Calculated properties

L12 PtCu₃, Zn-on-Pt substitution, 1 out of 8 by DFT-r2SCAN -> energy of substitution 0.12 eV